DFT results

crystal	space group	case	method	shortest hydrogen-iridium distance [Å]
Ir	Fm-3m	pair of substitutional aluminum (replacing iridium) and interstitial hydrogen atoms, 108-site supercell, 3.31 Å apart, sharing 3 host neighbours, H beside 6 Ir	DFT (r2SCAN)	1.95